Computed values

## hexagonal MoTaS4 (P-6m2), substitutional As on the S site (next to 3 Ta), 25% As substitution
PBE+D3(BJ) results
remark: doubtful
density of states within about 0.4 eV of the Fermi level: 0.274 states/eV per atom